First-principles data

| Formula | Symmetry | Functional | ΔE_f [eV per atom] |
|---|---|---|---|
| TlAu3I4 | P-1 | r²SCAN+rVV10 | -0.2 |
| MnFe2B3 | Pnma | r²SCAN | -0.3 |
| B2P3 | Pm | r²SCAN+rVV10 | -0.4 |
| RbAuF4 | I4/mcm | r²SCAN+rVV10 | -2.0 |
| Zr2TiO3S3 | P31m | r²SCAN+D4 | -2.5 |
| LiCo4GaSe6 | P63 | r²SCAN | -0.5 |
| PuNi3-type YIr3 | - | r²SCAN | -0.6 |
| LiZn2InSe4 | I-42m | r²SCAN | -0.9 |